Calculated properties

Mg2Hg2ZnS5 in R3m, on the lattice of Cd2Hg2ZnS5 by PBEsol => lowest zone-centre optic mode frequency (negative when imaginary) 24.32 1/cm
tetragonal Ba₂SrCaAu in P4/mmm by PET-OMat-S (machine-learned potential) => lowest zone-centre optic mode frequency (negative when imaginary) 34.96 1/cm
rhombohedral KLaCs₂I₆ in R3, at the lattice parameters of KLaTl₂I₆ by r2SCANh => computed Eg 4.7 eV
tetragonal RhPdZnAl in P4mm, +3% axial strain along [110] at fixed cross-section by HSE06 => lowest zone-centre optic mode frequency (negative when imaginary) 106.3 1/cm
orthorhombic BiAuOSe in Cmme by PBEsol => Debye characteristic temperature from elastic data 206.1 K
orthorhombic Cd₃Zn₂S₄Te in Imm2 by HSE06 => highest phonon frequency at q = 0 for the cell used in the calculation 313.9 1/cm
monoclinic CdGe₂O₅ in C2/c by HSE06 => computed Eg 3.6 eV
tetragonal AgInCl₄ in I4̄ by r2SCAN => me* 0.52 m0
SbNbO4 in I41/a by PBEsol => highest phonon frequency at q = 0 for the cell used in the calculation 747.7 1/cm
tetragonal Zn₂Sc₂Zr in I4/mmm, at the lattice parameters of Mg₂Sc₂Zr by PBEsol => bulk resistivity at room temperature 81 uOhm cm
Ba2N2F in C2/c by OFR2 => D(E) averaged from about 0.2 eV below to about 0.2 eV above EF 0.391 states/eV per atom
tetragonal MnGaSi in I4/mmm, +2% biaxial strain in (001), no Poisson relaxation by PBEsol => D(E) averaged from about 0.2 eV below to about 0.2 eV above EF 0.652 states/eV per atom, E(ε) − E(0) 11.32 meV per atom, mean in-plane normal stress in the tension-positive convention 6.639 GPa
tetragonal CuGa₂Te₄ in P4̄2m by BLYP => computed Eg 0.0 eV
NbRu3Co2 in P-6m2 by SevenNet-0 (machine-learned potential) => cell volume per atom 14 Å³/atom
monoclinic Sr₃Al₂As₄ in C2/c by PBEsol => formation enthalpy -1.0 eV atom⁻¹
cubic LaPt₄Pd in F4̄3m by LDA => cell volume per atom 17 Å³/atom
monoclinic Li₂TlInI₄ in P2/m by r2SCAN => density 5.027 g cm⁻³, mean nearest-neighbour (NN) spacing 3.172 Å, unit cell dimension a 7.770 Å, cell length b 4.490 Å, c-axis lattice parameter 8.370 Å, lattice angle β of the conventional cell 108.0 degrees
tetragonal CaAgCdSi₂ in I4̄m2 by HISS => D(E) averaged from about 0.2 eV below to about 0.2 eV above EF 0.143 states/eV per atom
CsLiSnBr4Cl2 in C2 by SG4 => computed Eg 2.2 eV
K3NaSe2 in P-4m2 by r2SCAN (remark: doubtful: two programs disagree under PBEsol) => hole effective mass (harmonic mean over directions) 3.236 m0
cubic V₆PtIn in Pm3̄ by PBEsol => formation enthalpy -0.2 eV atom⁻¹
KMgBi in P4/nmm, at 8 GPa by PBEsol => cell volume per atom 27 Å³/atom
LiHfIrGe in F-43m by BEEF-vdW => lowest zone-centre optic mode frequency (negative when imaginary) 158.1 1/cm
monoclinic Zn₃AsBr₂Cl in Pm by PBEsol => longitudinal wave velocity of the polycrystalline aggregate 3.091 km/s, polycrystalline transverse sound velocity 1.715 km/s, Debye characteristic temperature from elastic data 190.2 K
LiMgLaPd2 in I-4m2, +0.8% uniaxial strain along [100] by vdW-DF-cx => computed Eg 0.0 eV
monoclinic TiSn₂Se₆ in C2/m, under uniaxial strain of -2.4% in the [010] direction by rVV10 => cell volume per atom 26 Å³/atom
monoclinic Sr₂Li₂HfSe₅ in C2/m, -1.5% biaxial strain in (001), no Poisson relaxation by HSE06 => mean nearest-neighbour (NN) spacing 2.639 Å, smallest first-neighbour distance of strontium 3.043 Å, longest Sr–neighbour distance in the first coordination sphere 3.285 Å
trigonal GaAsSiSe in P3m1 by HLE16 => ⟨ε∞⟩ 7.103, n∞ (orientational average) 2.665
orthorhombic NbCoMo₄ in Cmmm, at the lattice parameters of NbWMo₄ by r2SCAN+rVV10 => D(E) averaged from about 0.2 eV below to about 0.2 eV above EF 0.835 states/eV per atom, spin polarization P close to the Fermi level 15.03 %, maximum site-projected spin moment 1.988 μB
orthorhombic BaSrLi₄ in Immm by r2SCAN => cell volume per atom 37 Å³/atom
TlVBr6 in C2/m by HSE06 (remark: doubtful: it relaxed to a cell whose proportions differ from the given one's by over 8%; without LO-TO splitting) => ω_max(Γ) 239 1/cm
tetragonal BaIn₂Ga₂ in I4/mmm, +3.6% biaxial strain in (110), no Poisson relaxation by r2SCAN (remark: without LO-TO splitting) => ω_max(Γ) 176 1/cm